First-principles data

Calculations on LiLaTi2O6 (No. 121) (pressurized to 1.5 GPa) with RPBE (remark: doubtful) yield a harmonic mean of the directional hole effective masses of 2.325 m₀. With DFT-PBEsol, we obtain for NiAg11Sn3Sb (No. 6) (-1% isotropic strain within the (100) plane) a computed energy band gap of 0.0 eV. Calculations on HfMo2C2Si (No. 156) with MACE-MPA-0 (machine-learned potential) yield an elastic stiffness coefficient c44 of 85.29 GPa. With CHGNet 0.3.0 (machine-learned potential), we obtain for spinel MgGa2O4 (Fd-3m) (at 3 GPa) an average volume per atom of 11 Å³ per atom.